crystal; symmetry; system; method; remark; result
stannite Cu2HgGeS4; I-42m; Se substituting for S, 1 in 16; PET-MAD-S 1.6+D3(BJ) (machine-learned potential); -; substitution energy E_sub 0.36 eV
In2Ga5Sb7; P1; -; r2SCAN+D3(BJ); -; "calculated largest energy gap near the Fermi level 0.304 eV; calculated energy separation between the highest filled and lowest empty states 0.304 eV"
CuTa2O6; P-1, no. 2; -; r²SCAN; "not the ground state; doubtful"; hole effective mass (harmonic mean over directions) 1.163 m0
Bi4Si3O12; I-43d, no. 220; Nb dopant on a Bi site (Nb_Bi), 1 out of 8; r²SCAN; -; "length of lattice vector a 10.24 angstrom; avg. dopant–NN distance (3 neighbors) 2.042 angstrom; volume change per atom -2.037 %"
PuMn2Si2; I4/mmm, no. 139; (100) surface plane, 7.6 Å thick film; r²SCAN; doubtful: it includes the strain energy of another functional's geometry; surface energy σ 1.85 J m⁻²
Mg6AuBi2; P-62m, no. 189; (10-10) surface plane, 6.6 Å thick film; GGA-PBEsol; -; surface energy σ 0.56 J m⁻²
Sc4CoNi3; P4/mmm, no. 123; (110) surface plane, 4.4 Å thick film; GGA-PBEsol; -; calculated band gap Eg 0.00 eV
Sr8Cu7Pd; P-6m2, no. 187; long dopant–dopant distance; GGA-PBEsol; doubtful; pair interaction energy (negative = attractive) 0.045 eV
SrLaScSnO6; R3, no. 146; -; GGA-PBEsol; -; calculated band gap Eg 4.26 eV
Pt2STe3; C2/m, no. 12; 2D slab, 1 ML; r2SCAN+D3(BJ)-ATM+SOC; -; electron affinity 4.32 eV
Ca3Mg2Cu2P4; P-3m1, no. 164; neutral vacancy on the Cu sublattice (V_Cu), supercell size: 33 atoms; DFT-LDA; doubtful; "total magnetization of the cell 0.009 Bohr magnetons; largest atomic spin magnetic moment 0.001 Bohr magnetons"
Ta3Mo; Pmma, no. 51; neutral vacancy on the Ta sublattice (V_Ta) (site 2 of 3), 32-atom supercell, Mo-rich conditions; r²SCAN; -; E_form 3.33 eV
NiSiP2; P3m1, no. 156; -; r2SCAN+SOC; -; density of electronic states g(E) within roughly 0.4 eV on either side of the Fermi level 0.357 states/eV per atom
GeSi7C7Sn; Cm, no. 8; neutral vacancy on the C sublattice (V_C) (site 5 of 7), 48-atom cell, chemical potentials of the pure elements; HSE; doubtful: it includes the strain energy of another functional's geometry; E_form 1.42 eV
SnGe5SSe5; Pm, no. 6; Te dopant on a Se site (Te_Se) (site 5 of 5), 1 out of 10; optB88-vdW; doubtful: it includes the strain energy of another functional's geometry; substitution energy E_sub 0.39 eV
Pb2O3; Pnma, no. 62; (001) surface plane, 5.9 Å thick film; GGA-PBEsol; -; surface energy σ 0.39 J m⁻²
MnAu3; -; slab model of the (0001) surface, around 9 Å in thickness; GGA-PBEsol; "not the ground state; doubtful"; "density of electronic states g(E) within roughly 0.2 eV on either side of the Fermi level 0.574 states/eV per atom; near-EF spin polarization -24.64 %"
CrPtNi3; C2/m; (010) surface, 7.2 Å film; BEEF-vdW; doubtful: it includes the strain energy of another functional's geometry; surface energy σ 2.41 J m⁻²
Ga5NP4; I-4, no. 82; -; r²SCAN; -; enthalpy of formation -0.47 eV atom⁻¹
Mo3Zn2N; P4132, no. 213; P dopant on a N site (P_N), 1 out of 4; r2SCAN+D3(BJ); -; substitution energy E_sub 1.50 eV
InVSe2; P-6m2; -; SCAN+rVV10; -; density of electronic states g(E) within roughly 0.4 eV on either side of the Fermi level 0.558 states/eV per atom
Ti4Nb3; I4/mmm, no. 139; (110) surface plane, 4.6 Å thick film; r²SCAN; -; vacuum work function 4.38 eV
Pt3TeS5; -; 2D slab; HSE03; -; "calculated largest energy gap near the Fermi level 1.673 eV; calculated energy separation between the highest filled and lowest empty states 1.673 eV"
U2MoWN8; I4/mmm, no. 139; -; HSE; -; density of electronic states g(E) within roughly 0.4 eV on either side of the Fermi level 0.230 states/eV per atom